Simulation summary

Formula, Symmetry, Case, Method, Remark, Result
Ir (iridium), Fm-3m, "vacancy-assisted Na migration, replacing iridium, with an iridium-site vacancy as its partner", PBEsol on r2SCAN geometries, not checked against measurements, "migration barrier in all three dimensions 2.62 eV; highest transition-state energy among the impurity hops, referenced to the ground-state impurity–vacancy complex 0.62 eV; vacancy–solute binding energy, positive for attraction 0.00 eV"
N-for-O substitution in amorphous In-Zn oxide with 2 In to every 1 Zn, -, "in place of an O atom that was bonded to two Zn (1.94, 2.03 Å) and two In (2.19, 2.20 Å)", HISS, "a learned potential made the glass; not checked against measurements, and a related check on crystals missed; a single hole may be bound too weakly; one site in one model", effective electron correlation energy (U) 0.17 eV
"e + GaH2(OH2) → H2O + GaH2+ + 2e (dissociative ionization, gas phase)", -, -, B2GP-PLYP-D3(BJ)//ωB97X-D3(BJ), not checked against measurements, 0 K thermochemical limit for the reaction 7.32 eV
O⁻ production by DEA to gas-phase GeOCl2 with GeCl2 as the neutral fragment, -, -, B2GP-PLYP-D3(BJ)//ωB97X-D3(BJ), not checked against measurements, 0 K thermochemical limit for the reaction 1.97 eV
a-GaZnO (Ga:Zn = 5:1), -, "Ga atom (with a share of the trapped electrons; neighbours O at 1.88, 1.90 and 1.91 Å; nearest metal Ga at 2.44 Å; 1.65 Å from the defect) at an O vacancy (charge 0; the missing O was bonded to 3 Ga; nearest metals Ga at 1.5 Å, Ga at 1.6 Å, Ga at 2.2 Å, Ga at 3.4 Å and Ga at 3.7 Å)", r²SCAN, not checked against measurements; a learned potential made the glass; with the core hole its sign may differ, "ΔE_B(Ga 1s, initial state) with respect to the pristine-film Ga average 0.07 eV; initial-state Ga 1s core-level binding energy shift relative to the same atom in the defect-free structure 0.08 eV"
decomposition of adsorbed Ru(PF2)2 to adsorbed Ru(PF2) and adsorbed PF2 on the Ru(0001) surface, -, -, harmonic transition-state theory on optB88-vdW//rev-vdW-DF2, the same calculation in rev-vdW-DF2 missed its lab check on barriers; the saddle has no imaginary mode on a rigid slab, "log10 of the forward rate coefficient in s⁻¹ at 200 °C 9.6; log10 of the forward rate coefficient in s⁻¹ at 300 °C 10.1; log10 of the forward rate coefficient in s⁻¹ at 400 °C 10.5; log10 k_b (s⁻¹ per site, unit coverages) at 300 °C 11.4"
CH3N(CH2)CH3 adsorbed on Al-terminated γ-TiAl(110), -, -, rev-vdW-DF2, -, net Bader charge of the adsorbate -0.83 e; adsorption-induced work function change at a coverage of one adsorbate per 1.37 nm² -0.54 eV; highest unscaled harmonic adsorbate frequency ω_max 3022 cm⁻¹
a-InGaO (In:Ga = 1:1), -, "In atom (bonded to 6 O at 2.11 to 2.28 Å), quenched sample no. 3, free of defects", LAK on r2SCAN geometries, "such values missed their lab check, which had only other elements; a learned potential made the glass", C_Q(¹¹⁵In) 73 MHz